Crystal	Symmetry	Functional	ρ_calc [g/cm³]	Density of states at the Fermi energy [per eV per atom]
Ti2Zn	P6_3/mmc	GGA-PBEsol	5.74	1.54